Simulation summary

G0W0+BSE run on C4H8N2S2 in C2/c finished: binding energy of the lowest direct exciton = 1.954 eV, energy of the lowest bright exciton = 5.163 eV, refractive index at 589 nm with excitons = 1.825